Calculated properties

At the transition-state theory on RPBE//r2SCAN+rVV10 level, the etch step (*O)Si(OH)3 + HF(g) → *OH + SiF(OH)3(g) (HF breaking the last Si-O back bond; once the site has reacted with 2 H2O) on α-cristobalite SiO2(101) with 4.9 single silanols per nm² (1.63 nm² cell) (remark: r2SCAN+rVV10 missed its lab check on barriers) shows a log10 of the rate of crossing the barrier in s⁻¹ (from the gas at 1 Torr, per free site, 250 °C) of -10.4, a log10 of the rate of crossing the barrier in s⁻¹ (from the gas at 1 Torr, per free site, 600 °C) of -5.6, a log10 of the rate constant of crossing the barrier in s⁻¹ (from the adsorbed state, 25 °C) of -15.9, a log10 of the rate constant of crossing the barrier in s⁻¹ (from the adsorbed state, 250 °C) of -3.9 and a log10 of the rate constant of crossing the barrier in s⁻¹ (from the adsorbed state, 600 °C) of 2.6. At the optB88-vdW//rev-vdW-DF2 level, the dissociation of adsorbed MoF4 into adsorbed MoF3 and F on Mo/Si-terminated tetragonal MoSi2(110) (remark: this method puts whole depositions too far uphill) shows a reaction energy (each species adsorbed separately) of 0.10 eV. At the LDA level, polar orthorhombic Hf0.5Zr0.5O2 doped with 6.25% La (cation-site basis) with both compensating (1.56%) and uncompensated (3.12%) vacancies on the O sites (fully relaxed Hf15Zr15La2O61 supercell, one special quasi-random structure) (remark: not checked against measurements) shows a calculated band gap (counting any defect levels) of 0.28 eV. At the PBEsol on r2SCAN geometries level, In on Si's site in NiSi [Pnma] (remark: not checked against measurements) shows a solution energy (against bulk In and bulk Si) of 1.49 eV. According to vdW-DF2, (2,4-dimethylpentadienyl)(ethylcyclopentadienyl)ruthenium adsorbed on Ru(0001), with a quarter layer of O in hcp hollows (2×2) (undissociated, 0.99 molecules/nm²) (remark: not checked against measurements) has an adsorption energy (negative if bound) of -1.02 eV. According to a mean-field microkinetic model on rev-vdW-DF2 (worse than guessing on published processes), thermal molybdenum ALD on Mo(321) with allyl(cyclopentadienyl)molybdenum dicarbonyl followed by NH3 (doses: 10 Pa for 2 s then 100 Pa for 10 s, with 5 s purges) (remark: this model missed its lab check; every site acts as a step edge in the model; the precursor already loosens a ligand as it lands; the model has no sink for the precursor's carbon, so any that stays limits growth; saturation is unsure, as dense layers rebuild the surface; no growth of Mo, with solid C favoured; that may be false, as this functional puts deposition too far uphill) has a net Mo growth per cycle (100 °C) of 0.00 atoms/nm², a net Mo growth per cycle (200 °C) of 0.00 atoms/nm², a net Mo growth per cycle (300 °C) of 0.00 atoms/nm² and a net Mo growth per cycle (400 °C) of 0.00 atoms/nm². At the ωB97M-V//r2SCAN+rVV10 level, the reaction Hf* + F* + CH3OH(g) → Hf(OCH3)* + HF(g) at a top Hf atom (originally bonded to already come out onto the surface, 6.3 Å from its site, and has 6 F) on fluorinated monoclinic HfO2(-111), with 18.3 F per nm² (in a rebuilt form of the surface, 1.31 nm² cell) (remark: not checked against measurements; includes a rearrangement of the surface; the surface has many rebuilt forms, and lower ones may exist; the surface is metastable, as it has a lower form) shows a reaction energy of the ligand's uptake of 0.05 eV. According to RPBE//rev-vdW-DF2, the reaction Ru(Me-amd)2(CO)2(g) + SiH3N(CH3)2(g) → RuSi(s) + 2 CH3NCCH2(g) + CH3NCH2(g) + 2 HCN(g) + 2 CO(g) + 5 H2(g) (Me-amd: N,N'-dimethylacetamidinate) (remark: this method missed its lab check, putting depositions too far uphill) has an electronic reaction energy of 7.31 eV, a reaction free energy with each gas at 1 bar (200 °C) of -0.70 eV, a reaction free energy with each gas at 1 bar (300 °C) of -2.09 eV and a reaction free energy with each gas at 1 bar (400 °C) of -3.49 eV. According to optB88-vdW//rev-vdW-DF2, Rh(111): cyclo[CH(O)CH2CHCHCHCH]* → cyclo[CH(O)CHCHCHCHCH]* + H* (remark: the same calculation in rev-vdW-DF2 missed its lab check; the saddle is mainly another motion than the bond's breaking) has an activation barrier from the adsorbed reactant of 0.46 eV. According to r²SCAN, an In atom (bonded to 6 O; 3.77 Å from the defect) at an O vacancy (charge 0; the missing O was bonded to 4 In; nearest metals In at 2.0 Å, In at 2.1 Å, In at 2.3 Å, In at 2.4 Å and In at 3.5 Å) in a-InZnO (In:Zn = 5:1) (remark: such values missed their lab check, which had only other elements; a learned potential made the glass; it may ionize in a larger cell) has a quadrupole coupling C_Q of ¹¹⁵In of -110 MHz and a field-gradient asymmetry η of 0.71. At the ωB97M-V/C-PCM//B3LYP-D4 level, the conversion of H2O and SiH(GeH3)2(SiH3) to Si(OH)(GeH3)2(SiH3) and H2 in an aqueous medium (un-ionized molecules at 1 M in pure water, without explicit solvation) (remark: checked against only a few measurements) shows a Gibbs energy of reaction at 25 °C of -45.2 kJ/mol. According to HSE06 on r2SCAN+rVV10 geometries, wurtzite-structure AlN with 16.7% of its cation sites occupied by Y (-1% biaxially strained (0001) film, disorder represented by a single Al40Y8N48 SQS, concerted polarization flip through the flat-layered hexagonal structure) has a calculated band gap (at the transition state) of 3.43 eV.